{"compound": "CuCrIrO6", "space_group": "Cc, no. 9", "method": "r2SCAN+U", "2p orbital population per O atom (occupied states)": 4.8, "occupied O 2p band centre relative to the VBM [eV]": -3.82}
{"compound": "MgHf2In3", "space_group": "Cmmm, no. 65", "method": "DFT (r2SCAN)", "5d orbital population per Hf atom (occupied states)": 3.3, "centre of gravity of the occupied Hf 5d states with respect to the Fermi energy [eV]": -1.95, "5s orbital population per In atom (occupied states)": 1.1, "centre of gravity of the occupied In 5s states with respect to the Fermi energy [eV]": -6.23, "5p orbital population per In atom (occupied states)": 2.4, "centre of gravity of the occupied In 5p states with respect to the Fermi energy [eV]": -3.25}
{"compound": "CaLa2Pd4As4", "space_group": "Pmmm", "method": "DFT (r2SCAN)", "5d orbital population per La atom (occupied states)": 2.1, "centre of gravity of the occupied La 5d states with respect to the Fermi energy [eV]": -2.97, "4f orbital population per La atom (occupied states)": 0.2, "centre of gravity of the occupied La 4f states with respect to the Fermi energy [eV]": -2.20, "4d orbital population per Pd atom (occupied states)": 9.2, "centre of gravity of the occupied Pd 4d states with respect to the Fermi energy [eV]": -3.53}
{"compound": "LaAgSe2", "space_group": "R-3m, no. 166", "method": "r2SCAN+rVV10", "4d orbital population per Ag atom (occupied states)": 9.9, "occupied Ag 4d band centre relative to the VBM [eV]": -3.10, "5d orbital population per La atom (occupied states)": 1.8, "4f orbital population per La atom (occupied states)": 0.2, "occupied La 4f band centre relative to the VBM [eV]": -1.15, "4p orbital population per Se atom (occupied states)": 4.7}
{"compound": "RbC6HO4Cl2·2H2O", "space_group": "P21/c", "method": "r2SCAN+rVV10", "2p orbital population per O atom (occupied states)": 4.7, "occupied O 2p band centre relative to the VBM [eV]": -4.41, "3p orbital population per Cl atom (occupied states)": 5.0, "occupied Cl 3p band centre relative to the VBM [eV]": -3.66}
{"compound": "BaAg2F6", "space_group": "C2/c, no. 15", "method": "DFT (r2SCAN)", "4d orbital population per Ag atom (occupied states)": 9.3, "occupied Ag 4d band centre relative to the VBM [eV]": -2.39, "5p orbital population per Ba atom (occupied states)": 5.9, "occupied Ba 5p band centre relative to the VBM [eV]": -9.91, "2p orbital population per F atom (occupied states)": 5.7, "occupied F 2p band centre relative to the VBM [eV]": -2.80}
{"compound": "LiMo3O4(PO4)3", "space_group": "P-1", "method": "r2SCAN+U", "4d orbital population per Mo atom (occupied states)": 3.5, "occupied Mo 4d band centre relative to the VBM [eV]": -5.06, "3p orbital population per P atom (occupied states)": 1.0, "occupied P 3p band centre relative to the VBM [eV]": -6.48, "2p orbital population per O atom (occupied states)": 4.9, "occupied O 2p band centre relative to the VBM [eV]": -4.08}
{"compound": "Ca2MgAg3Zn4", "space_group": "P-4m2", "method": "DFT (r2SCAN)", "4d orbital population per Ag atom (occupied states)": 9.9, "centre of gravity of the occupied Ag 4d states with respect to the Fermi energy [eV]": -5.28, "3d orbital population per Zn atom (occupied states)": 10, "centre of gravity of the occupied Zn 3d states with respect to the Fermi energy [eV]": -7.53}
{"compound": "BaAc2NpN5", "space_group": "Immm, no. 71", "method": "DFT (r2SCAN)", "6d orbital population per Np atom (occupied states)": 1.9, "occupied Np 6d band centre relative to the VBM [eV]": -3.25, "5f orbital population per Np atom (occupied states)": 3.8, "occupied Np 5f band centre relative to the VBM [eV]": -1.96, "2p orbital population per N atom (occupied states)": 3.8, "occupied N 2p band centre relative to the VBM [eV]": -2.09}
{"compound": "Ba2As3O6Br", "space_group": "P21/m, no. 11", "method": "DFT (r2SCAN)", "2p orbital population per O atom (occupied states)": 5.0, "occupied O 2p band centre relative to the VBM [eV]": -2.94, "4p orbital population per Br atom (occupied states)": 5.7, "occupied Br 4p band centre relative to the VBM [eV]": -1.55}
{"compound": "CuHg2GaS4", "space_group": "I-4, no. 82", "method": "DFT (r2SCAN)", "4p orbital population per Ga atom (occupied states)": 1.7, "3p orbital population per S atom (occupied states)": 4.9, "occupied S 3p band centre relative to the VBM [eV]": -3.60}
{"compound": "K2ZnCl2F2", "space_group": "I4/mmm, no. 139", "method": "DFT (r2SCAN)", "2p orbital population per F atom (occupied states)": 5.8, "occupied F 2p band centre relative to the VBM [eV]": -2.31}
{"compound": "Sn2TaNbTe4", "space_group": "P-6m2, no. 187", "method": "r2SCAN+rVV10", "5s orbital population per Sn atom (occupied states)": 1.8, "centre of gravity of the occupied Sn 5s states with respect to the Fermi energy [eV]": -6.53, "5p orbital population per Sn atom (occupied states)": 2.2, "centre of gravity of the occupied Sn 5p states with respect to the Fermi energy [eV]": -2.60, "5d orbital population per Ta atom (occupied states)": 4.2, "centre of gravity of the occupied Ta 5d states with respect to the Fermi energy [eV]": -2.38}
{"compound": "Zr2TiNiPd3As4", "space_group": "Pm, no. 6", "method": "DFT (r2SCAN)", "4d orbital population per Zr atom (occupied states)": 3.1, "centre of gravity of the occupied Zr 4d states with respect to the Fermi energy [eV]": -2.99, "3d orbital population per Ti atom (occupied states)": 2.8, "centre of gravity of the occupied Ti 3d states with respect to the Fermi energy [eV]": -2.27, "3d orbital population per Ni atom (occupied states)": 8.9, "centre of gravity of the occupied Ni 3d states with respect to the Fermi energy [eV]": -2.21}
{"compound": "LaRh12B6", "space_group": "R-3m, no. 166", "method": "DFT (r2SCAN)", "5d orbital population per La atom (occupied states)": 1.8, "centre of gravity of the occupied La 5d states with respect to the Fermi energy [eV]": -2.74, "4f orbital population per La atom (occupied states)": 0.2, "centre of gravity of the occupied La 4f states with respect to the Fermi energy [eV]": -1.66, "4d orbital population per Rh atom (occupied states)": 8.1, "centre of gravity of the occupied Rh 4d states with respect to the Fermi energy [eV]": -3.16}
{"compound": "LaMg2SnGe", "space_group": "I4mm, no. 107", "method": "DFT (r2SCAN)", "5p orbital population per Sn atom (occupied states)": 3.5, "centre of gravity of the occupied Sn 5p states with respect to the Fermi energy [eV]": -2.47, "4s orbital population per Ge atom (occupied states)": 1.6, "centre of gravity of the occupied Ge 4s states with respect to the Fermi energy [eV]": -8.69, "4p orbital population per Ge atom (occupied states)": 3.6, "centre of gravity of the occupied Ge 4p states with respect to the Fermi energy [eV]": -2.63}
{"compound": "Sc4SiTe3", "space_group": "I4/mmm, no. 139", "method": "DFT (r2SCAN)", "5p orbital population per Te atom (occupied states)": 4.7, "centre of gravity of the occupied Te 5p states with respect to the Fermi energy [eV]": -4.36}
{"compound": "BaSrPdSi", "space_group": "R3m, no. 160", "method": "r2SCAN+rVV10", "5p orbital population per Ba atom (occupied states)": 6.0, "centre of gravity of the occupied Ba 5p states with respect to the Fermi energy [eV]": -14.05, "4d orbital population per Pd atom (occupied states)": 9.4, "centre of gravity of the occupied Pd 4d states with respect to the Fermi energy [eV]": -3.32, "3p orbital population per Si atom (occupied states)": 3.6, "centre of gravity of the occupied Si 3p states with respect to the Fermi energy [eV]": -2.05}
{"compound": "Am4O3Br4", "space_group": "Pmm2", "method": "r2SCAN+rVV10", "6d orbital population per Am atom (occupied states)": 1.2, "centre of gravity of the occupied Am 6d states with respect to the Fermi energy [eV]": -4.54, "5f orbital population per Am atom (occupied states)": 6.5, "centre of gravity of the occupied Am 5f states with respect to the Fermi energy [eV]": -0.67, "2p orbital population per O atom (occupied states)": 4.7, "centre of gravity of the occupied O 2p states with respect to the Fermi energy [eV]": -4.40}
{"compound": "SnTeSe4", "space_group": "C2/m, no. 12", "method": "r2SCAN+rVV10", "4p orbital population per Se atom (occupied states)": 4.4, "occupied Se 4p band centre relative to the VBM [eV]": -2.66}
{"compound": "Ta3Ru", "space_group": "P4/mmm, no. 123", "method": "DFT (r2SCAN)", "5d orbital population per Ta atom (occupied states)": 3.9, "centre of gravity of the occupied Ta 5d states with respect to the Fermi energy [eV]": -2.46, "4d orbital population per Ru atom (occupied states)": 7.3, "centre of gravity of the occupied Ru 4d states with respect to the Fermi energy [eV]": -3.25}
{"compound": "Y3Si5ON9", "space_group": "Pbcm, no. 57", "method": "DFT (r2SCAN)", "4d orbital population per Y atom (occupied states)": 1.3, "occupied Y 4d band centre relative to the VBM [eV]": -2.97, "3p orbital population per Si atom (occupied states)": 1.1, "occupied Si 3p band centre relative to the VBM [eV]": -5.01, "2p orbital population per O atom (occupied states)": 5.0, "occupied O 2p band centre relative to the VBM [eV]": -4.35}
{"compound": "Cu2MgMnS4", "space_group": "I-42m, no. 121", "method": "DFT (r2SCAN)", "3d orbital population per Cu atom (occupied states)": 9.6, "centre of gravity of the occupied Cu 3d states with respect to the Fermi energy [eV]": -2.35, "3d orbital population per Mn atom (occupied states)": 5.3, "centre of gravity of the occupied Mn 3d states with respect to the Fermi energy [eV]": -2.89, "3p orbital population per S atom (occupied states)": 5.0, "centre of gravity of the occupied S 3p states with respect to the Fermi energy [eV]": -3.33}
{"compound": "Sc4RuPd", "space_group": "P4/mmm", "method": "DFT (r2SCAN)", "3d orbital population per Sc atom (occupied states)": 1.8, "centre of gravity of the occupied Sc 3d states with respect to the Fermi energy [eV]": -1.53, "4d orbital population per Ru atom (occupied states)": 7.5, "centre of gravity of the occupied Ru 4d states with respect to the Fermi energy [eV]": -2.07, "4d orbital population per Pd atom (occupied states)": 9.3, "centre of gravity of the occupied Pd 4d states with respect to the Fermi energy [eV]": -3.76}
{"compound": "Cu2ZnHfS4", "space_group": "I-42m", "method": "DFT (r2SCAN)", "3d orbital population per Cu atom (occupied states)": 9.7, "occupied Cu 3d band centre relative to the VBM [eV]": -1.55, "3d orbital population per Zn atom (occupied states)": 10, "occupied Zn 3d band centre relative to the VBM [eV]": -7.08, "5d orbital population per Hf atom (occupied states)": 2.6, "3p orbital population per S atom (occupied states)": 4.9}
{"compound": "EuCuOSe", "space_group": "P4/nmm, no. 129", "method": "DFT (r2SCAN)", "2p orbital population per O atom (occupied states)": 4.8, "centre of gravity of the occupied O 2p states with respect to the Fermi energy [eV]": -3.06, "4p orbital population per Se atom (occupied states)": 4.8, "centre of gravity of the occupied Se 4p states with respect to the Fermi energy [eV]": -3.39}
{"compound": "SnReF6", "space_group": "Fm-3m, no. 225", "method": "DFT (r2SCAN)", "2p orbital population per F atom (occupied states)": 5.6, "occupied F 2p band centre relative to the VBM [eV]": -5.15}
{"compound": "HgBe2In2I6", "space_group": "P-1, no. 2", "method": "r2SCAN+rVV10", "5d orbital population per Hg atom (occupied states)": 10, "occupied Hg 5d band centre relative to the VBM [eV]": -5.65, "5s orbital population per In atom (occupied states)": 1.9, "occupied In 5s band centre relative to the VBM [eV]": -3.15, "5p orbital population per In atom (occupied states)": 1.1, "5p orbital population per I atom (occupied states)": 5.1}
{"compound": "LaPd6Al", "space_group": "P4/mmm, no. 123", "method": "DFT (r2SCAN)", "5d orbital population per La atom (occupied states)": 2.2, "centre of gravity of the occupied La 5d states with respect to the Fermi energy [eV]": -2.76, "4f orbital population per La atom (occupied states)": 0.3, "centre of gravity of the occupied La 4f states with respect to the Fermi energy [eV]": -2.33, "4d orbital population per Pd atom (occupied states)": 9.3, "centre of gravity of the occupied Pd 4d states with respect to the Fermi energy [eV]": -2.64}
{"compound": "Zr2Rh2In3", "space_group": "C2/m, no. 12", "method": "DFT (r2SCAN)", "5p orbital population per In atom (occupied states)": 2.3, "centre of gravity of the occupied In 5p states with respect to the Fermi energy [eV]": -3.22}
{"compound": "C22H36F8I2N2O2", "space_group": "P-1, no. 2", "method": "r2SCAN+rVV10", "2p orbital population per C atom (occupied states)": 2.7, "occupied C 2p band centre relative to the VBM [eV]": -5.43, "1s orbital population per H atom (occupied states)": 0.7, "occupied H 1s band centre relative to the VBM [eV]": -5.23, "2p orbital population per O atom (occupied states)": 4.4, "occupied O 2p band centre relative to the VBM [eV]": -3.80}
{"compound": "VFe4Ge", "space_group": "C2/m, no. 12", "method": "DFT (r2SCAN)", "4p orbital population per Ge atom (occupied states)": 3.3, "centre of gravity of the occupied Ge 4p states with respect to the Fermi energy [eV]": -4.47}